First-principles data

Within DFT (PBEsol), the (0001) surface of Mg2RuIn [P63/mmc] (16.7 Å film) is found to have a DOS within ~0.2 eV of EF of 0.587 states/eV per atom.
orthorhombic LaPtAu3 [Imm2] was studied in DFT (PBEsol), where its atomic volume equals 20.4 Å³ per atom.
Within SCAN+rVV10, the (11-20) facet of trigonal SrSnTeO6 [P312] (8.0 Å thick film) is found to have an electron affinity of 4.92 eV.
Within DFT (PBEsol), a neutral Rh vacancy (12-fold site) in Ti5MnRh6 [P2/m] (24-atom cell) is found to have a DOS within ~0.4 eV of EF of 0.929 states/eV per atom, a spin polarization around the Fermi energy of -11.40 %, a net μ_spin per cell of 7.012 Bohr magnetons and a max. atomic spin moment ms of 3.500 Bohr magnetons.
The (001) facet of monoclinic TiSiGe [P2/c] (6.3 Å thick film) was studied in DFT (LDA), where its DOS within ~0.2 eV of EF equals 0.525 states/eV per atom.
Within DFT (r2SCAN), the (100) facet of orthorhombic Co2Pd2Ni3 [Imm2] (6.4 Å thick film) is found to have a work function of 4.36 eV.
The (001) surface of MgB4 [Pnma] (7.4 Å film) was studied in DFT (r2SCAN), where its average nearest-neighbor distance equals 1.807 Å, its film thickness measured between the outermost atomic centers equals 5.958 Å and its minimum distance between any two atoms equals 1.625 Å.
A Pt-on-Pd substitution (next to 3 Ge and 9 Pd) in trigonal Pd25Ge9 [P-3] (1 of 25 replaced) was studied in DFT (r2SCAN), where its lattice parameter a equals 7.398 Å, its lattice parameter c equals 10.69 Å, its average of the 12 shortest interatomic distances from the doping site equals 2.758 Å and its volumetric strain based on volume per atom equals 0.177 %.